DFT-r2SCAN run on interstitial C at the coincidence interface of tetragonal WSi2(110) with Ta-terminated WC-type TaN(0001), one solute atom per 0.71 nm², matched at 4:9 surface cells, rotated by 0.2°, TaN strained by 3.1% and 2.3% (remark: not checked against measurements; an idealized interface, with no sites tried inside the TaN; the host has moments that may be an artifact; the conductor would break within itself first) finished: ΔEFS of an interstitial solute, bulk WSi2 site to TaN fracture surface (negative if bound) = -5.74 eV
DFT-r2SCAN run on N in an interstitial site at the commensurate WSi2(110)/TiN(111) interface, WSi2 in its tetragonal form and TiN with Ti termination, one solute atom per 0.71 nm², matched at 4:9 surface cells, rotated by 0.2°, TiN strained by 1.2% and 0.4% (remark: not checked against measurements; an idealized interface, with no sites tried inside the TiN; the conductor would break within itself first) finished: ΔEFS of an interstitial solute, bulk WSi2 site to TiN fracture surface (negative if bound) = -5.90 eV